* β-Si3N4(0001) with 6.0 NH2 and 6.0 NH per nm², etch step (*N)2(*NH)Si(SH) + HF(g) + H2O(g) → (*N)2SiF(SH) + *NH2 + H2O(g) (HF breaking the Si-N back bond (to *NH), with H2O as the proton's relay), 1.50 nm² cell: transition-state theory on rev-vdW-DF2//r2SCAN+rVV10 (remark: r2SCAN+rVV10 missed its lab check on barriers; a higher saddle may lie on the way; a proton is already shared or passed in the adsorbed state; the path runs on past a lower adduct; the products lie above the transition state) log10 of the rate constant of crossing the barrier in s⁻¹ (from the adsorbed state, 25 °C) -25.8, log10 of the rate constant of crossing the barrier in s⁻¹ (from the adsorbed state, 250 °C) -9.3, log10 of the rate constant of crossing the barrier in s⁻¹ (from the adsorbed state, 600 °C) -0.6
* low-cristobalite SiO2(101) with 4.9 Si–CH3 per square nanometre, etch step (*O)3Si(CH3) + HF(g) + NH3(g) → (*O)3SiF + CH4(g) + NH3(g) (HF replacing CH3, with NH3 as the proton's relay), A_cell = 1.63 nm²: transition-state theory on HSE06-D3(BJ)//r2SCAN+rVV10 (remark: r2SCAN+rVV10 missed its lab check on barriers) log10 of the rate constant of crossing the barrier in s⁻¹ (from the adsorbed state, 25 °C) -16.0, log10 of the rate constant of crossing the barrier in s⁻¹ (from the adsorbed state, 250 °C) -4.0, log10 of the rate constant of crossing the barrier in s⁻¹ (from the adsorbed state, 600 °C) 2.3
* bare monoclinic HfO2(-111), reaction CCTBA → CO* + C11H10Co2O5* (dissociative adsorption), in-plane supercell area 1.31 nm²: transition-state theory on rev-vdW-DF2//r2SCAN+rVV10 (remark: r2SCAN+rVV10 missed its lab check on barriers; a higher saddle may lie on the way; a lower path may exist; a more strongly bound state lies off this path) log10 of the rate constant of crossing the barrier in s⁻¹ (from the adsorbed state, 100 °C) -20.0, log10 of the rate constant of crossing the barrier in s⁻¹ (from the adsorbed state, 200 °C) -12.8, log10 of the rate constant of crossing the barrier in s⁻¹ (from the adsorbed state, 300 °C) -8.1, log10 of the rate constant of crossing the barrier in s⁻¹ (from the adsorbed state, 400 °C) -4.8
* Si(111) with a full layer of H, one on each top Si atom, etch step (*Si)SiBr3 + Br(g) → *Si• + SiBr4(g) (Br• breaking the last Si-Si back bond; once the site has reacted with 2 HBr), 1.15 nm² slab cell: transition-state theory on r2SCAN+rVV10 (remark: this method missed its lab check on barriers; semilocal DFT tends to lower or remove radicals' barriers; the path was followed in a higher electronic state) log10 of the rate constant of crossing the barrier in s⁻¹ (from the adsorbed state, 25 °C) 2.6, log10 of the rate constant of crossing the barrier in s⁻¹ (from the adsorbed state, 250 °C) 6.9, log10 of the rate constant of crossing the barrier in s⁻¹ (from the adsorbed state, 600 °C) 9.2
* Ge(111) surface with every top-layer Ge atom singly H-terminated, reaction Ge-H* + TiCl4 → Ge-TiCl3* + HCl (ligand exchange on a hydrogen-ended surface), in-plane supercell area 1.25 nm²: transition-state theory on HSE06-D3(BJ)//r2SCAN+rVV10 with a ωB97M-V cluster correction (remark: not checked against measurements) log10 of the rate constant of crossing the barrier in s⁻¹ (from the adsorbed state, 300 °C) -2.9, log10 of the rate constant of crossing the barrier in s⁻¹ (from the adsorbed state, 400 °C) -0.6